DFT results

Task: estimate the PBEsol+SOC result for Li2MoBr6 (R-3).
Answer: density of states N(E) averaged over approximately EF ± 0.2 eV 0.566 states/eV per atom, largest local spin magnetic moment μ_spin 1.696 Bohr magnetons and largest orbital moment magnitude on any atom 0.140 Bohr magnetons

Task: estimate the SevenNet-0 (machine-learned potential) result for Ti2NbCuAl4 (Pmmm).
Answer: E_f -0.4 eV atom⁻¹

Q: What does PBEsol+DMFT give for TiPtAl2 (P4/mmm) (using the TiNiAl2 cell parameters)?
A: The maximum long-time d-shell magnetic moment in the paramagnetic phase is 0.087 Bohr magnetons, the maximum equal-time d-shell moment is 1.625 Bohr magnetons and the quasiparticle mass enhancement factor m*/mb is 1.102.

Task: estimate the PBEsol result for Cs2NaAlF6 (Fm-3m).
Answer: lowest optical phonon frequency at Γ (imaginary shown as negative) 83.42 cm^-1